DFT results

Y3Pd2Cd4 (C2/m, #12) was studied in r2SCAN, where its ΔE_f equals -0.6 eV/atom.

ScAsTe (Pnma, #62) was studied in LDA (remark: doubtful: it includes the strain energy of another functional's geometry), where its ΔE_f equals -1.1 eV/atom.

MgY2Zn2Cd2 (C2/m, #12) was studied in PBEsol, where its ΔE_f equals -0.3 eV/atom.

Sr2CaP2O8 (R-3m, #166) was studied in r2SCAN, where its ΔE_f equals -3.2 eV/atom.

Rb4Al3In3 (Imm2, #44) was studied in PBEsol+D3(BJ) (remark: doubtful: it includes the strain energy of another functional's geometry), where its ΔE_f equals 0.0 eV/atom.

Within PBEsol, MgAu2ZnAl (P3m1, #156) is found to have a ΔE_f of -0.4 eV/atom.

MgNbPt2 (P4/mmm, #123) was studied in PBEsol, where its ΔE_f equals -0.8 eV/atom.

BaCaZn (P4/nmm, #129) was studied in PBEsol, where its ΔE_f equals -0.1 eV/atom.

Ti3MoCu2 (P4/mmm) was studied in SG4 (remark: doubtful: it includes the strain energy of another functional's geometry), where its ΔE_f equals -0.1 eV/atom.

Within r2SCAN, FeCo6NiPd (Cm, #8) is found to have a ΔE_f of 0.0 eV/atom.

CsAuZnTe2 (Cmme, #67) was studied in r2SCAN+D4, where its ΔE_f equals -0.7 eV/atom.

NbZnGa (P4/nmm, #129) was studied in rMS-RPBEl (remark: doubtful: it includes the strain energy of another functional's geometry), where its ΔE_f equals -0.2 eV/atom.

Within HSE06, lanthanum sulfide (C2/m, #12) is found to have a ΔE_f of -2.3 eV/atom. Measurements on La2S3 (phase not stated) find a formation enthalpy of -296 kcal/mol (298 K).

Rb2MoWBr12 (R-3m) was studied in LDA (remark: doubtful: it includes the strain energy of another functional's geometry), where its ΔE_f equals -1.2 eV/atom.

Within r2SCAN, HfCu2Al (P63/mmc, #194) is found to have a ΔE_f of -0.4 eV/atom.

NiSn3 (P63/m, #176) was studied in HSE06 (remark: doubtful: it includes the strain energy of another functional's geometry), where its ΔE_f equals 0.0 eV/atom.

KAg3ZrSeS3 (R3m) was studied in PBEsol, where its ΔE_f equals -0.8 eV/atom.

YRuO3 (Pnma) was studied in HSE06 (remark: doubtful: it includes the strain energy of another functional's geometry), where its ΔE_f equals -2.4 eV/atom.

YSc6N7 (Immm, #71) was studied in HSE06, where its ΔE_f equals -2.0 eV/atom.

Within rev-vdW-DF2, molybdenum oxytetrachloride (I4, #79) is found to have a ΔE_f of -1.3 eV/atom. Measurements on MoOCl4 (phase not stated) find a formation enthalpy of -153 kcal/mol (298 K).

Within WC, MgPdNiIn (F-43m, #216) (remark: doubtful: it includes the strain energy of another functional's geometry) is found to have a ΔE_f of -0.4 eV/atom.

Al2InGaP3Sb (Amm2, #38) was studied in SevenNet-0 (machine-learned potential), where its ΔE_f equals -0.4 eV/atom.

Ca2HfPbO6 (P21/c, #14) was studied in r2SCAN, where its ΔE_f equals -2.8 eV/atom.

Within LDA, YMn2GeSi (I4mm, #107) (remark: doubtful: it includes the strain energy of another functional's geometry) is found to have a ΔE_f of -0.6 eV/atom.

Within LDA, a freestanding sheet of AgSbGa2S5 (P3m1, #156) (1-layer) (remark: doubtful: it includes the strain energy of another functional's geometry) is found to have a ΔE_f of -0.4 eV/atom.

Ti3W3Al2C4 (P3m1, #156) was studied in r2SCAN+SOC, where its ΔE_f equals -0.5 eV/atom.

A sheet of PbAt2 (P63mc) (1 layer) was studied in mBEEF (remark: doubtful: it includes the strain energy of another functional's geometry), where its ΔE_f equals -0.9 eV/atom.

Within PBEsol, Zr6In2N (Fm-3m) is found to have a ΔE_f of -0.6 eV/atom.

Within r2SCAN+D3(BJ)-ATM, KNaTl2O2 (Cm, #8) is found to have a ΔE_f of -1.1 eV/atom.

Ti2Sn3Se10 (C2/m, #12) was studied in HSE06+D3(BJ) (remark: doubtful: it includes the strain energy of another functional's geometry), where its ΔE_f equals -0.7 eV/atom.

Within LDA, Pb2Cd2SnSe5 (R-3m, #166) (remark: doubtful: it includes the strain energy of another functional's geometry) is found to have a ΔE_f of -0.5 eV/atom.

Within HSE06, a freestanding sheet of PdV2S2Se4 (C2/m, #12) (1-layer) (remark: doubtful: it includes the strain energy of another functional's geometry) is found to have a ΔE_f of -0.7 eV/atom.